Compound & Case & Theory & Remark & Result \\
\hline
asymmetric 48.6° grain boundary (2 -5 0)/(-14 -1 8) (Σ87) in CsCl-type NiAl & - & LAK + Landauer transport & the same calculation in r2SCAN missed its lab check on pure metals' clean boundaries & area-specific resistance 0.759 fΩ m²; mean electron reflection probability for incidence from the (2 $\bar{5}$ 0) grain 43.1 %; mean electron reflection probability for incidence from the ($\bar{1}$4 $\bar{1}$ 8) grain 43.9 %; area-normalised Landauer conductance, G/A 0.5724 ×10¹⁵ S/m² \\
D513 Ni2Al3(11-20) / 7.4 F atoms per nm² / D513 Ni2Al3(11-20) junction & layers listed bottom to top, close-packed directions aligned & r2SCAN + Landauer transport & this method missed its lab check on sharp joins of pure metals; an idealized interface; a lower structure may exist & area-specific resistance 1.48 fΩ m²; mean reflection coefficient for electrons 45.5 %; area-normalised Landauer conductance, G/A 0.3078 ×10¹⁵ S/m² \\
asymmetric 67° grain boundary (0 1 -3)/(-3 -2 3) in D023 Al3Zr & - & LAK + Landauer transport & the same calculation in r2SCAN missed its lab check on pure metals' clean boundaries; a form of nearly equal energy has another resistance & area-specific resistance 2.76 fΩ m²; mean electron reflection probability for incidence from the (0 1 $\bar{3}$) grain 51.8 %; mean electron reflection probability for incidence from the ($\bar{3}$ $\bar{2}$ 3) grain 55.0 %; area-normalised Landauer conductance, G/A 0.1938 ×10¹⁵ S/m² \\
Σ9 (771)/($\bar{5}$$\bar{5}$7) asymmetrical [1$\bar{1}$0] tilt grain boundary in fcc copper & - & r2SCAN + Landauer transport & this method missed its lab check; a lower structure may exist; may depend on the cell's size & area-specific resistance 0.210 fΩ m²; mean electron reflection probability for incidence from the (771) grain 21.2 %; mean electron reflection probability for incidence from the ($\bar{5}$$\bar{5}$7) grain 17.4 %; area-normalised Landauer conductance, G/A 0.9215 ×10¹⁵ S/m² \\
Σ19 (116)[1-10] symmetric tilt grain boundary in bcc Ta & - & PBEsol + SOC + Landauer transport & the same calculation in r2SCAN missed its lab check & area-specific resistance 0.655 fΩ m²; mean reflection coefficient for electrons 54.2 %; area-normalised Landauer conductance, G/A 0.8271 ×10¹⁵ S/m² \\
Σ59 (553)[1-10] symmetric tilt grain boundary in fcc Rh & - & r2SCAN + Landauer transport & this method missed its lab check & area-specific resistance 0.376 fΩ m²; mean reflection coefficient for electrons 45.7 %; area-normalised Landauer conductance, G/A 1.217 ×10¹⁵ S/m² \\
fcc Ir(111) / fcc Al(111) interface & listed bottom to top, strain ≤ 1.9%, close-packed rows parallel & r2SCAN + Landauer transport & this method missed its lab check; an idealized interface & area-specific resistance 0.891 fΩ m²; mean electron reflection probability for incidence from the lower Ir 63.9 %; mean electron reflectivity seen from the upper Al 54.2 %; area-normalised Landauer conductance, G/A 0.6620 ×10¹⁵ S/m² \\
Σ25 (710)[001] symmetric tilt grain boundary in fcc Ir & - & LAK + Landauer transport & the same calculation in r2SCAN missed its lab check & area-specific resistance 0.451 fΩ m²; mean reflection coefficient for electrons 47.5 %; area-normalised Landauer conductance, G/A 1.053 ×10¹⁵ S/m² \\
the Σ3 (771)/(113)[1-10] asymmetric tilt grain boundary in fcc Au & - & PBEsol + Landauer transport & the same calculation in r2SCAN missed its lab check & area-specific resistance 0.133 fΩ m²; mean electron reflection probability for incidence from the (771) grain 11.6 %; mean electron reflection probability for incidence from the (113) grain 9.52 %; area-normalised Landauer conductance, G/A 0.7932 ×10¹⁵ S/m² \\
bcc-Mo(110)/fcc-Cu(111) interface at an interfacial N coverage of 7.8 atoms nm⁻² & sequence from the lowest layer up, 11:14 near-coincidence of surface cells, strains within 1.7%, 4° rotation between one crystal's close-packed rows and the next's & r2SCAN + Landauer transport & this method missed its lab check on sharp joins of pure metals; an idealized interface & area-specific resistance 1.07 fΩ m²; mean electron reflection probability for incidence from the lower Mo 55.6 %; mean electron reflectivity seen from the upper Cu 54.1 %; area-normalised Landauer conductance, G/A 0.5116 ×10¹⁵ S/m² \\
Σ89 (13 3 0)[001] symmetric tilt grain boundary in bcc Mo & - & LAK + Landauer transport & the same calculation in r2SCAN missed its lab check & area-specific resistance 0.780 fΩ m²; mean reflection coefficient for electrons 48.2 %; area-normalised Landauer conductance, G/A 0.6180 ×10¹⁵ S/m² \\
Σ75 (7-51)[11-2] symmetric tilt grain boundary in rock-salt TiC & - & r2SCAN + Landauer transport & this method missed its lab check on pure metals' clean boundaries & area-specific resistance 6.63 fΩ m²; mean reflection coefficient for electrons 68.0 %; area-normalised Landauer conductance, G/A 0.1026 ×10¹⁵ S/m² \\
hcp Ru bicrystal boundary of symmetric tilt type, GB plane (20$\bar{2}$7), tilt axis [1$\bar{2}$10] & - & r2SCAN + Landauer transport & this method missed its lab check; a lower structure may exist; may not be converged & area-specific resistance 0.492 fΩ m²; mean reflection coefficient for electrons 46.4 %; area-normalised Landauer conductance, G/A 0.9433 ×10¹⁵ S/m² \\
Ti-terminated rock-salt TiN(111) / C54 TiSi2(001) junction & written from lowest layer to highest, supercell of 7:3 surface cells, strained by no more than 2.3%, each crystal's close-packed rows at 18° to those just beneath, a-axis shortest, c-axis longest & LAK + Landauer transport & the same calculation in r2SCAN missed its lab check on sharp joins of pure metals; an idealized interface & area-specific resistance 1.65 fΩ m²; mean electron reflection coefficient for incidence from the bottom TiN layer 74.4 %; average reflection probability of electrons arriving from the overlying TiSi$_2$ 38.4 %; area-normalised Landauer conductance, G/A 0.3407 ×10¹⁵ S/m² \\
Al-terminated θ-CuAl2(110) / MnP-type NiSi(010) junction & sequence from the lowest layer up, 4:3 near-coincidence of surface cells, strains within 2.5%, 13° rotation between one crystal's close-packed rows and the next's & r2SCAN + Landauer transport & this method missed its lab check on sharp joins of pure metals; an idealized interface; may not be converged & area-specific resistance 1.72 fΩ m²; mean electron reflection coefficient for incidence from the bottom CuAl$_2$ layer 65.0 %; average reflection probability of electrons arriving from the overlying NiSi 42.6 %; area-normalised Landauer conductance, G/A 0.3123 ×10¹⁵ S/m² \\
Lu-rich antiphase boundary on (1 0 0) with displacement vector 1/2[1 -1 0] in L12 Al3Lu & - & PBEsol + Landauer transport & the same calculation in r2SCAN missed its lab check on pure metals' clean boundaries & area-specific resistance 2.50 fΩ m²; mean reflection coefficient for electrons 60.1 %; area-normalised Landauer conductance, G/A 0.2402 ×10¹⁵ S/m² \\